Computed values

Crystal & System & Functional & Remark & Infrared intensity (per cell, field normal to the surface) [km/mol] \\
\hline
α-cristobalite SiO$_2$(101) with a single-silanol density of 4.9 nm⁻² & band of the antisymmetric Si-O stretch of O bonded to two Si (one mode per cell) at the reacting site after the step O-H* + SiMe2(NMe2)2 → O-SiMe2(NMe2)* + HNMe2, 1.6 nm² cell & rev-vdW-DF2 & not checked against measurements; the product may have lower forms & 300 \\
Si(001)-(2×1) slab with the remaining surface sites passivated by hydrogen & band of the Ge-H stretch of GeH2 bonded to two Si (the higher in wavenumber of 2 such; one mode per cell) at the reacting site before the step Cl* + H* → HCl(g) (with both atoms from the first of two neighbouring top atoms that aren't dimerised (SiH-Cl and GeH-H); each site atom also has an outer H), 2.4 nm² cell & PBEsol & not checked against measurements & 2.8 \\
β-Si$_3$N$_4$(0001) with NH$_2$ and NH coverages of 6.0 and 6.0 nm⁻² & band of the antisymmetric deformation of CH3 bonded to Si (4 modes per cell) at the reacting site after the step N-H* + SiMe3Cl → N-SiMe2Cl* + CH4, 1.5 nm² cell & HSE06-D3(BJ) & not checked against measurements; the product may have lower forms & 6.7 \\
hydroxylated α-Al$_2$O$_3$(0001) slab bearing 15.3 bridging OH per square nanometer of surface & band of the Al-O stretch of OH bonded to two Al (mixed with the motion of the slab's own bonds; one mode per cell) at the reacting site after the step O-H* + SiMe3Cl → O-SiMe3* + HCl, 1.4 nm² cell & r2SCAN+rVV10 & not checked against measurements; the product may have lower forms; less sure, as it couples to atoms that were held & 3.2 \\